{"formula": "C15 Co2Nb", "sg": "Fd-3m, #227", "xc": "PBEsol+DMFT", "largest paramagnetic-state d-shell local moment at long times [μB]": 0.250, "largest unscreened (instantaneous) d-shell local moment [μB]": 1.754, "quasiparticle mass enhancement 1/Z": 1.402}
{"formula": "GaNb2", "sg": "I4/mmm, #139", "xc": "r2SCAN", "volume [Å^3/atom]": 17}
{"formula": "BaSr2Sb2", "sg": "P-3m1", "xc": "HSE06", "remark": "doubtful: two programs disagree under PBEsol", "computed band gap [eV]": 1.7}
{"formula": "ZrCo3Si2", "sg": "P6/mmm", "xc": "PET-OMat-S (machine-learned potential)", "volume [Å^3/atom]": 13}
{"formula": "AgLuOS", "sg": "Cmme, #67", "case": "constrained to the LuAuOS lattice", "xc": "HSE06", "computed band gap [eV]": 2.2}
{"formula": "Ba2Zn2SiPb", "sg": "P-6m2", "xc": "N12", "DOS near EF (about ±0.2 eV) [states/eV per atom]": 0.417}
{"formula": "AuGeP2", "sg": "I-42d", "case": "on the lattice of CuGeP2", "xc": "r2SCAN", "average nearest-neighbor distance ⟨dNN⟩ [Å]": 2.279, "average distance from the Au site to its 4 nearest neighbors [Å]": 2.324}
{"formula": "YAgOTe", "sg": "R-3m", "xc": "r2SCAN", "min. optical phonon freq. at Γ (imag. as negative) [cm-1]": 72.19}
{"formula": "KTe", "sg": "Pbam, #55", "xc": "GLLB-SC", "computed band gap [eV]": 1.6}
{"formula": "chalcopyrite CuBSe2", "xc": "HSE06", "computed lowest direct band-gap energy E_dir [eV]": 2.424}
{"formula": "Pb2ZrCGe2", "sg": "I-4m2, #119", "xc": "r2SCAN", "min. optical phonon freq. at Γ (imag. as negative) [cm-1]": -57.15}
{"formula": "MgBaB2O5", "sg": "C2, #5", "xc": "PBEsol", "formation energy [eV per atom]": -2.7}